DFT results

Calculations on the Au_Si–Oᵢ center in Si (elemental silicon) (charge -1, Cs symmetry, local vibrational mode: the highest of 2, an asymmetric Si-O-Si stretch) with r²SCAN yield a vibrational frequency in the harmonic approximation of 1097 cm^-1, a harmonic mode frequency ω (64-site supercell, Brillouin zone sampled at one point) of 1101 cm^-1 and an ω_harm (¹⁶O→¹⁸O at defect O) of 1047 cm^-1. With r²SCAN+rVV10, we obtain for the band of the bend of OH bonded to two Hf (the lower in wavenumber of 2 such; 2 modes per cell) at the reacting site before the step OH* + EtSH → SEt* + H2O on hydroxylated monoclinic HfO2(-111), with 2.3 terminal OH and 2.3 bridging OH per nm² (1.3 nm² cell) (remark: such values missed their lab check in r2SCAN+rVV10) an intensity-weighted average harmonic wavenumber of 936 cm^-1 and a harmonic frequency with H replaced by D of 679 cm^-1. With PBEsol at r²SCAN's lattice, we obtain for the C_O–Ge_Si center in low quartz (silicon(IV) oxide) (charge -2, C1 symmetry, local vibrational mode: the only one, in a phonon gap) (remark: its lab check passed, but had no case like this) a vibrational frequency in the harmonic approximation of 958 cm^-1. Calculations on a gain peak (mostly the bend of NH bonded to two Si) in the infrared difference spectrum (after less before, reacting groups only, field normal to the surface, 20 cm-1 line width) of the step N-H* + SiMe3(NMe2) → N-SiMe2(NMe2)* + CH4 on β-Si₃N₄(0001) with 6.0 NH₂/nm² and 6.0 NH/nm² (cell covering 1.5 square nanometres) with r²SCAN+rVV10 (remark: such values missed their lab check in r2SCAN+rVV10; the product may have lower forms) yield a vibrational frequency in the harmonic approximation of 1257 cm^-1. Calculations on gaseous [(CuH)2]⁻ (doublet, anion of: copper monohydride dimer) with ωB97X-D3(BJ) yield a harmonic frequency 1 of 6 (lowest to highest) of 145 cm^-1, a harmonic frequency 2 of 6 (lowest to highest) of 394 cm^-1, a harmonic frequency 3 of 6 (lowest to highest) of 554 cm^-1, a harmonic frequency 4 of 6 (lowest to highest) of 1212 cm^-1, a harmonic frequency 5 of 6 (lowest to highest) of 1402 cm^-1 and a harmonic frequency 6 of 6 (lowest to highest) of 1671 cm^-1. With HSE06 at r²SCAN's lattice, we obtain for C on Al's site next to C on O's site in α-Al2O3 (R-3c) (charge +3, C1 symmetry, local vibrational mode: the 2nd highest of 4, mainly a stretch of O-C) (remark: its lab check passed, but had no case like this; the structure may be metastable in r2SCAN) a vibrational frequency in the harmonic approximation of 1139 cm^-1. With rev-vdW-DF2, we obtain for the band of the symmetric Ru-O stretch of O bonded to three Ru (2 modes per cell) at the reacting site after the step O2 → O* + O* (O2 dissociates at its O-O bond) on bare ruthenium (0001) substrate (cell covering 1.0 square nanometres) (remark: such values missed their lab check in r2SCAN+rVV10; the product may have lower forms) an intensity-weighted average harmonic wavenumber of 534 cm^-1.